Simulation summary

V_O with added S near the a-Al₂O₃/a-InGaZn₄O₇ interface, in the amorphous Al₂O₃, 0.1 Å away from interface 1 / HISS (remark: one site in one model; shallow levels aren't counted; the defect moves or rebonds away from this site; includes a wider rearrangement of the stack; a more oxidized form may be more stable; a charge that is stable in HSE06 wasn't tried in r2SCAN; its depth differs with its charge) / most stable defect charge state with the Fermi energy at the amorphous InGaZn₄O₇ valence-band edge 6 e